Simulation summary

According to DD-RSH-CAM, Mg_i in ordered Sc0.125Al0.875N (Cm) (ordered phase of the alloy) (remark: a lower state may be missing; the carriers may be the host's own; this method missed its lab check on levels) has an emission width at 300 K (hole capture at charge +1) of 0.73 eV.
At the HSE06 hybrid DFT level, Ti_Ga in wurtzite gallium nitride (remark: this method missed its lab check on levels) shows an emission width at 300 K (hole capture at charge 0) of 0.57 eV.
According to DD-RSH-CAM, interstitial W in cubic Y2O3 (Ia-3) (remark: a lower state may be missing; this method missed its lab check on levels) has an emission width at 300 K (electron capture at charge +4) of 0.74 eV.
According to DD-RSH-CAM, Cr on Ge's site in GeSi3 (P-4m2) (an ordered alloy) (remark: may be too deep; this method missed its lab check on levels) has an emission width at 300 K (hole capture at charge -1) of 0.21 eV.
At the DD-RSH-CAM level, interstitial Mo in ZnTe (F-43m) (remark: a lower state may be missing; this method missed its lab check on levels) shows an emission width at 300 K (electron capture at charge +2) of 0.30 eV.
According to DD-RSH-CAM, Mo_i in silicon-I (remark: a lower state may be missing; this method missed its lab check on levels) has an emission width at 300 K (electron capture at charge +1) of 0.17 eV.
At the HSE06 hybrid DFT level, Mg_i in monoclinic zirconia (P21/c) (remark: a lower state may be missing; a charge may not be stable; this method missed its lab check on levels) shows an emission width at 300 K (hole capture at charge +1) of 0.64 eV.
According to DD-RSH-CAM, interstitial Na in α-quartz SiO2 (P3221) (remark: a lower state may be missing; this method missed its lab check on levels) has an emission width at 300 K (hole capture at charge 0) of 1.20 eV.
At the HSE06 hybrid DFT level, Re on Al's site in wurtzite AlN (P63mc) shows an emission width at 300 K (hole capture at charge 0) of 0.58 eV.
According to DD-RSH-CAM, P_i in β-silicon nitride (remark: a lower state may be missing; this method missed its lab check on levels) has an emission width at 300 K (hole capture at charge -1) of 0.62 eV.
At the DD-RSH-CAM level, C_Zr in ordered Hf0.5Zr0.5O2 (P21) (ordered phase of the alloy) (remark: a charge may not be stable) shows an emission width at 300 K (electron capture at charge +1) of 0.76 eV.
According to DD-RSH-CAM, W_i in zinc-blende ZnSe (F-43m) (remark: a lower state may be missing; this method missed its lab check on levels) has an emission width at 300 K (hole capture at charge +1) of 0.30 eV.